Simulation summary

compound & symmetry & system & functional & remark & result \\
\hline
C8 Hf1 Ta3 V4 & Pm, no. 6 & vanadium-site Mo (site 2 of 4), substituted fraction x = 1/8 & DFT (r2SCAN) & - & lattice constant a 5.357 Å; lattice constant b 3.083 Å; lattice constant c 10.15 Å; mean distance from the doped site to its 6 nearest neighbours 2.179 Å; change in volume per atom 0.871 % \\
LaGa2Al4 & Cmmm & - & DFT (PBEsol) & without LO-TO splitting & highest zone-center phonon 297 cm⁻¹ \\